amorphous SiO2 with 4.1 OH per nm², MoCl5 adsorbed on a full inhibitor layer of phenylphosphonic acid (bound by PhPO3H2 + OH* → PC6H6O3* + H2O; 3.4 per nm²), less one molecule per cell,, 1.45 nm² cell
functional: transition-state theory on r2SCAN+rVV10
remark: not checked against measurements; one patch of a glass that a learned potential made; the slab has a lower form; with estimated vibrations
Arrhenius activation energy of molecular desorption at 400 °C: 1.79 eV
log10 of the frequency factor for molecular desorption in s⁻¹ at 400 °C: 17.6
base-10 logarithm of the rate constant for desorption of the intact molecule in s⁻¹ at 250 °C: 0.3
base-10 logarithm of the rate constant for desorption of the intact molecule in s⁻¹ at 400 °C: 4.2
base-10 logarithm of the rate constant for desorption of the intact molecule in s⁻¹ at 550 °C: 6.6

a-Si3N4 slab terminated by NH2 (4.3 nm⁻²) and NH (4.3 nm⁻²), SiCl4 adsorbed, surface cell area 1.16 nm²
functional: transition-state theory on rev-vdW-DF2//r2SCAN+rVV10
remark: not checked against measurements; includes a surface proton's move; one patch of a glass that a learned potential made; the slab has a lower form
Arrhenius activation energy of molecular desorption at 250 °C: 0.88 eV
base-10 logarithm of the rate constant for desorption of the intact molecule in s⁻¹ at 150 °C: 6.4
base-10 logarithm of the rate constant for desorption of the intact molecule in s⁻¹ at 250 °C: 8.4
base-10 logarithm of the rate constant for desorption of the intact molecule in s⁻¹ at 350 °C: 9.8
base-10 logarithm of the rate constant for desorption of the intact molecule in s⁻¹ at 450 °C: 10.7

bare Ru(10-10), H2 adsorbed, 0.92 nm² cell
functional: transition-state theory on r2SCAN+rVV10
remark: r2SCAN+rVV10's magnetism here may be an artefact; the adsorbed molecule has a nearly broken bond
Arrhenius activation energy of molecular desorption at 250 °C: 0.69 eV
log10 of the frequency factor for molecular desorption in s⁻¹ at 250 °C: 14.5
base-10 logarithm of the rate constant for desorption of the intact molecule in s⁻¹ at 150 °C: 6.3
base-10 logarithm of the rate constant for desorption of the intact molecule in s⁻¹ at 250 °C: 7.9
base-10 logarithm of the rate constant for desorption of the intact molecule in s⁻¹ at 350 °C: 9.0
base-10 logarithm of the rate constant for desorption of the intact molecule in s⁻¹ at 450 °C: 9.7

bare W(110), octylphosphonic acid adsorbed, 1.48 nm² cell
functional: transition-state theory on optB88-vdW//r2SCAN+rVV10
remark: not checked against measurements; crowded by its periodic images
Arrhenius activation energy of molecular desorption at 250 °C: 2.32 eV
base-10 logarithm of the rate constant for desorption of the intact molecule in s⁻¹ at 150 °C: -6.7
base-10 logarithm of the rate constant for desorption of the intact molecule in s⁻¹ at 250 °C: -1.4
base-10 logarithm of the rate constant for desorption of the intact molecule in s⁻¹ at 350 °C: 2.2
base-10 logarithm of the rate constant for desorption of the intact molecule in s⁻¹ at 450 °C: 4.7

bare TiN(100), GaCl3 adsorbed, 1.16 nm² cell
functional: transition-state theory on rev-vdW-DF2//r2SCAN+rVV10
remark: not checked against measurements; the adsorbed molecule has a nearly broken bond
Arrhenius activation energy of molecular desorption at 250 °C: 3.15 eV
base-10 logarithm of the rate constant for desorption of the intact molecule in s⁻¹ at 150 °C: -21.4
base-10 logarithm of the rate constant for desorption of the intact molecule in s⁻¹ at 250 °C: -14.2
base-10 logarithm of the rate constant for desorption of the intact molecule in s⁻¹ at 350 °C: -9.3
base-10 logarithm of the rate constant for desorption of the intact molecule in s⁻¹ at 450 °C: -5.8

OH-terminated amorphous HfO2 (6.7 OH nm⁻²), MoCl5 adsorbed on a full inhibitor layer of butanethiol (bound by BuSH + OH* → C4H9S* + H2O; 3.3 per nm²), surface cell area 1.19 nm²
functional: transition-state theory on rev-vdW-DF2//r2SCAN+rVV10
remark: not checked against measurements; one patch of a glass that a learned potential made; with estimated vibrations
Arrhenius activation energy of molecular desorption at 400 °C: 1.34 eV
base-10 logarithm of the rate constant for desorption of the intact molecule in s⁻¹ at 250 °C: 6.1
base-10 logarithm of the rate constant for desorption of the intact molecule in s⁻¹ at 400 °C: 9.0
base-10 logarithm of the rate constant for desorption of the intact molecule in s⁻¹ at 550 °C: 10.8

OH-terminated amorphous Al2O3 (7.2 OH nm⁻²), Mo(CO)6 adsorbed on a full inhibitor layer of benzenethiol (bound by PhSH + OH* → C6H5S* + H2O; 2.7 per nm²), surface cell area 1.11 nm²
functional: transition-state theory on rev-vdW-DF2//r2SCAN+rVV10
remark: not checked against measurements; one patch of a glass that a learned potential made; the slab has a lower form; with estimated vibrations
Arrhenius activation energy of molecular desorption at 250 °C: 0.64 eV
base-10 logarithm of the rate constant for desorption of the intact molecule in s⁻¹ at 150 °C: 8.8
base-10 logarithm of the rate constant for desorption of the intact molecule in s⁻¹ at 250 °C: 10.3
base-10 logarithm of the rate constant for desorption of the intact molecule in s⁻¹ at 350 °C: 11.3

bare Mo(110) slab, tricarbonyl(trimethylenemethane)ruthenium adsorbed on a full inhibitor layer of aniline (bound by aniline → C6H6N* + ½ H2; 2.6 per nm²), less one molecule per cell,, surface cell area 1.54 nm²
functional: transition-state theory on optB88-vdW//r2SCAN+rVV10
remark: not checked against measurements; the adsorbed molecule has taken so much charge that it has all but reacted; with estimated vibrations
Arrhenius activation energy of molecular desorption at 250 °C: 4.72 eV
base-10 logarithm of the rate constant for desorption of the intact molecule in s⁻¹ at 150 °C: -36.4
base-10 logarithm of the rate constant for desorption of the intact molecule in s⁻¹ at 250 °C: -25.6
base-10 logarithm of the rate constant for desorption of the intact molecule in s⁻¹ at 350 °C: -18.3